Calculated properties

compound	symmetry	system	functional	remark	result
InGaZnO$_4$	P2/m	Zn on the Ga site neighboring Li at the Zn position (Zn$_{Ga}$–Li$_{Zn}$), Ga and Zn ordered in rows, charge +1, spin 3/2, about C1 symmetry, nucleus: O with 1 Ga at 1.93 Å and 2 Zn at 2.06 to 2.08 Å, 5.87 Å from the atom with the most spin	PBEsol on HSE06 geometries	-	¹⁷O A$_{iso}$ -5.93 MHz; ¹⁷O dipolar hyperfine coupling T (A∥ = a$_{iso}$ + 2T) -17.3 MHz; electric quadrupole interaction constant eQV_zz/h of O-17 -2.82 MHz; Voronoi spin population of the atom 0.366 electrons
amorphous Ga-Zn-O with Ga:Zn = 1:1	-	O atom (of a hydroxyl; neighbours Ga at 1.89 Å (which has 4 O), Ga at 1.92 Å (4 O); H at 0.982 Å; 0.98 Å from the defect) at interstitial H (charge +1; as a hydroxyl; nearest metals Ga at 2.4 Å, Ga at 2.5 Å, Ga at 2.6 Å, Zn at 2.9 Å and Zn at 3.1 Å)	HSE06 on r2SCAN geometries	such values missed their lab check; a learned potential made the glass; includes a lasting rearrangement of the glass	NQCC C_Q for ¹⁷O 7.35 MHz; electric-field-gradient (EFG) asymmetry η 0.67
H_i in a-In-Ga-Sn-O (In:Ga:Sn = 1:1:1)	-	averaged over sites	HISS	a learned potential made the glass; not checked against measurements; some of its traps are shallow in r2SCAN, and may ionise in a larger cell	transition level ε(+1/-1) measured down from the CBM -0.36 eV; trap depth below E$_C$ of the (+1/-1) level, after any downhill migration hop in each charge state -0.37 eV
amorphous Ga-Zn oxide (Ga:Zn = 1:5)	-	Ga atom (bonded to 4 O; 3.45 Å from the defect) at interstitial H (charge -1; as a hydroxyl; nearest metals Zn at 2.3 Å, Zn at 2.5 Å, Zn at 2.8 Å, Zn at 3.0 Å and Zn at 3.4 Å)	r²SCAN	not checked against measurements; a learned potential made the glass; metals trap two of the electrons, and in HSE06 such forms are almost never as stable as charge +1; includes a lasting rearrangement of the glass; without the cell's charged background, about 0.2 eV higher per unit of positive charge; with the core hole its sign may differ	initial-state contribution to the Ga 1s binding energy shift from the average over Ga atoms in the defect-free film -0.03 eV; defect-induced initial-state shift in the Ga 1s binding energy of the same atom -0.04 eV
pristine ($\bar{1}$11) facet of m-ZrO$_2$	-	F atom (bonded to Cl, and to Zr of the surface; one of 2 alike) of intact adsorbed ClF3, adsorbate coverage of 0.75 per nm²	r2SCAN ΔSCF on r2SCAN+rVV10 geometries	its lab check passed, but had no case like this; at best metastable, as a reacted form is lower; less sure, as electrons probably drifted into a level that the hole pulls down	E$_B$(F 1s) (adsorbate-free surface E$_{vac}$ = 0, calibrated to one experimental line) 689.79 eV
gaseous ZnMe(iPr)	-	name: isopropyl(methyl)zinc	binary-encounter-Bethe (BEB) theory on G0W0 levels//ωB97X-D3(BJ)	not checked against measurements	total EI cross section (70 eV) 15.5 Å²; total EI cross section (100 eV) 15.2 Å²; total EI cross section (200 eV) 12.4 Å²; total EI cross section (500 eV) 7.64 Å²; total EI cross section (1000 eV) 4.77 Å²
amorphous In-Ga-Zn oxide (In:Ga:Zn = 2:1:3)	-	O atom (bonded to 4 In; 2.95 Å from the defect) at an O vacancy (charge 0; the missing O was bonded to 2 In and 2 Zn; nearest metals In at 1.3 Å, Zn at 2.1 Å, In at 2.4 Å, Zn at 3.1 Å and Zn at 3.1 Å)	r²SCAN	not checked against measurements; a learned potential made the glass; with the core hole its sign may differ	initial-state contribution to the O 1s binding energy shift from the average over O atoms in the defect-free film 0.23 eV; defect-induced initial-state shift in the O 1s binding energy of the same atom 0.07 eV
protolysis reaction HfI₄(g) + (CH₃)₂NNH₂(g) → Hf(CH₃N(CH₃)NH)I3(g) + HI(g)	-	-	ωB97M-V//ωB97X-D3(BJ)	-	ratio of the Eckart tunneling-corrected to the uncorrected rate constant for the highest TS at 100 °C 1; ratio of the Eckart tunneling-corrected to the uncorrected rate constant for the highest TS at 200 °C 1; ratio of the Eckart tunneling-corrected to the uncorrected rate constant for the highest TS at 300 °C 1; ratio of the Eckart tunneling-corrected to the uncorrected rate constant for the highest TS at 400 °C 1
wurtzite Al$_{0.67}$Sc$_{0.33}$N(0001) capacitor with short-circuited Mo(110) electrodes	-	8 cation planes thick, ordered alloy with zigzag chains of the rarer cation, bcc Mo strained to fit the film, single domain, with Mg in place of all the outermost cations at its top interface, polarized toward the top interface, planes counted from the interface that the polarization points away from	r2SCAN+rVV10	not checked against measurements; an interface reacted	layer-resolved density of states at E$_F$ for cation layer 7 0.019 per eV per cation; layer-resolved density of states at E$_F$ for cation layer 8 0.024 per eV per cation
the product complex of the gas-phase protolysis InHCl2 + H2 → InH2Cl + HCl	-	singlet	ωB97X-D3(BJ)	-	indium–chlorine distance for the bond that the reaction cleaves 2.84 Å; Mayer bond order (MBO) of the In–Cl bond cleaved during the reaction 0.27; H···H separation for the bond broken by the reaction 3.68 Å; Mayer bond index of the scissile H–H bond 0.00; distance between the In and H atoms that become bonded in the reaction 1.70 Å; In-H Mayer bond order (bond formed by the reaction) 0.95
the reaction MoCp(CO)2(NO)* + O* → Mo(cyclo[CCHCHCHCH])(CO)2(NO)* + OH* on Mo(110) precovered with 4.6 O per nm²	-	1.75 nm² cell	rev-vdW-DF2	the barrier may be too high, as the path starts above the reactants' lowest state	carbon-hydrogen distance in the activated complex (bond being broken) 1.42 Å; d$_{TS}$(H-O), forming bond 1.18 Å; transition-state imaginary-mode wavenumber with immobile slab atoms, sign dropped 1079 cm^-1; Q$_{ads}$^TS (Bader, net) -3.10 e; E$_{ZPE}$(TS) − E$_{ZPE}$(IS) -0.15 eV
HfZrO$_4$	Pc	N at the O position neighboring Al at the Zr position (N$_{O}$–Al$_{Zr}$), polar orthorhombic phase, Hf and Zr in alternate (001) planes, charge -1, spin 1/2, on the O site with 1 Hf and 2 Zr at a mean 2.11 Å, about C1 symmetry, nucleus: O with 2 Hf at 2.05 to 2.12 Å and 1 Zr at 2.16 Å, 2.88 Å from the atom with the most spin	r2SCAN on HSE06 geometries	-	electric quadrupole interaction constant eQV_zz/h of O-17 1.72 MHz; Voronoi spin population of the atom 0.020 electrons
clean In$_{0.5}$Ga$_{0.5}$As(110) surface	-	etch step CH2F2(g) → CH2F (on 1 As) + F (on 1 Ga) (CH2F2 breaking its C-F bond), 1.46 nm² supercell	RPBE//r2SCAN+rVV10	not checked against measurements; the alloy is an ordered stand-in	reaction barrier measured from the adsorbed initial state 1.07 eV; transition state energy E$_{TS}$ referenced to the free reactants 1.14 eV; reverse barrier 1.56 eV; overall reaction barrier, taken as the greatest climb from any state to one after it 1.14 eV
an O vacancy with added N near the interface of amorphous Al2O3 on bixbyite In2O3(001)	-	7.3 Å into the bixbyite In2O3 from interface 1	HSE	one site in one model; the defect moves or rebonds away from this site	net magnetic moment (spin only) in charge state +4 1 μB; d$_{min}$ of the N atom (bond to O, q = +4) 1.323 Å; Q(N) from IAO analysis, charge state +4 0.12 e; Hirshfeld spin moment of the N atom carrying the most spin, charge state +4 0.56 μB
formation of SiH$_3$(NHCH$_3$) and SiF$_3$(OH) from SiF$_3$(N(CH$_3$)(SiH$_3$)) and H$_2$O in aqueous solution	-	1 molar in pure water, molecules treated as undissociated, explicit solvent omitted	LC-ωPBE-D3(BJ)/SMD//B3LYP-D4	checked against only a few measurements	Gibbs free energy change for the reaction at 25 °C -31.3 kJ/mol
ferroelectric Pca2_1 HfO$_2$(111) film sandwiched between Ru(0001) electrodes under short-circuit conditions	-	6 cation planes thick, hcp Ru strained to fit the film, abrupt single-domain model, polarization counted from cubic fluorite, with 1/2 O removed and 1/2 N added for each outermost cation at its top interface, polarized toward the top interface	RPBE on r2SCAN+rVV10 geometries	not checked against measurements	out-of-plane E-field in the film (negative if depolarizing) -0.7 MV/cm
aqueous cleavage of the Si-N bond of Si(NHSiH$_3$)F$_2$-NHSiH$_3$ (a cluster model of silicon nitride) by the HO$_2$⁻ anion with its O-O bond intact	-	3 additional explicit water molecules, 1 M etchant, associative mechanism	LC-ωPBE-D3(BJ)/SMD//B3LYP-D4	this method missed its lab check; in ωB97M-V/SMD it lies below a neighboring minimum, so is no barrier from that side	G(TS2) − G(separated reactants) for H transfer at 25 °C 0.8 kJ/mol
GaN	-	Mn at the Ga position neighboring Mg at the Ga position (Mn$_{Ga}$–Mg$_{Ga}$), charge -1, spin 2, about Cs symmetry, nucleus: Ga with 4 N at 1.93 to 1.95 Å, 3.18 Å from the atom with the most spin, mean of 2 alike	PBEsol on HSE06 geometries	the isotropic part lacks core polarization	Fermi contact term for ⁶⁹Ga 19.0 MHz; dipolar hyperfine coupling T(⁶⁹Ga) (A∥ = A$_{iso}$ + 2T) 0.93 MHz
a-In–Ga–Zn–O with cation ratio In:Ga:Zn = 5:1:6	-	In atom (neighbours O at 2.08, 2.13, 2.15, 2.25, 2.25 and 2.35 Å; nearest metal Zn at 2.99 Å), undefected host, quenched structure no. 7	LAK ΔSCF on r2SCAN geometries	not checked against measurements; a learned potential made the glass	In 3d core-level binding energy shift relative to the In average in the defect-free film -0.05 eV
gas-phase dissociative electron attachment e⁻ + SiCl3(iPr-amd) → SiCl3⁻ + iPr-amd	-	iPr-amd: N,N'-diisopropylacetamidinato	ωB97M-V//ωB97X-D3(BJ)	not checked against measurements	0 K thermochemical limit for the reaction 1.34 eV
the reaction cyclo[CH(SiH2)CHCHCHCH]* → cyclo[CH(SiH)CHCHCHCH]* + H* on Si/Ti-terminated C54-TiSi2(131) (axes a < b < c)	-	-	optB88-vdW//rev-vdW-DF2	the same calculation in rev-vdW-DF2 missed its lab check; an adsorbate has partly split	activation energy from the adsorbed reactant 0.46 eV
aqueous cleavage of the Si-O bond of Si(OH)2-O in the ring Si(OH)2O(SiH2O)3 (a cluster model of SiO2) by HF with HCl	-	3 more waters included explicitly, 1 mol dm⁻³ etchant with its components already associated, proceeds associatively	LC-ωPBE-D3(BJ)/SMD//B3LYP-D4	this method missed its lab check; in ωB97M-V/SMD it lies below a neighboring minimum, so is no barrier from that side	Gibbs free energy change at 25 °C from the isolated reactants to the third transition state (transfer of hydrogen) 44.0 kJ/mol; fourth transition-state free energy with respect to infinitely separated reactants (silicon–oxygen bond cleavage, 25 °C) 45.8 kJ/mol
the reaction HCOOH* → CHOH* + O* on Ru(10-15) precovered with 1.8 (Cp) per nm²	-	1.69 nm² cell	harmonic transition-state theory on r2SCAN+rVV10//rev-vdW-DF2	the same calculation in rev-vdW-DF2 missed its lab check on clean surfaces' barriers	log10(k$_1$/s⁻¹), forward step, T = 200 °C 4.1; log10(k$_1$/s⁻¹), forward step, T = 300 °C 5.6; log10(k$_1$/s⁻¹), forward step, T = 400 °C 6.7; log10 of the reverse rate constant in s⁻¹ at 300 °C, per site at unit coverages -2.8
amorphous In-Ga-O with In:Ga = 1:1	-	Ga atom (bonded to 4 O; 3.45 Å from the defect) at an O vacancy holding one H (charge -1; as H on metal; the missing O was bonded to 2 In and 2 Ga; nearest metals Ga at 2.3 Å, In at 2.3 Å, Ga at 2.5 Å, In at 2.7 Å and Ga at 2.8 Å)	HSE06 on r2SCAN geometries	such values missed their lab check; a learned potential made the glass; it may ionize in a larger cell; metals trap two of the electrons, and in HSE06 such forms are almost never as stable as charge +1	⁷¹Ga quadrupolar coupling constant C_Q 20.3 MHz